Computed values

With MACE-MPA-0+D3(BJ) (machine-learned potential), we obtain for orthorhombic sodium lithium bismuth oxide Na₂LiBiO₄ [Fmmm, orthorhombic] (remark: doubtful: the cell and its end members may not have kept one structure) an energy of mixing from Li3BiO4 and Na3BiO4 in the I4/mmm structure of 35.27 meV/atom.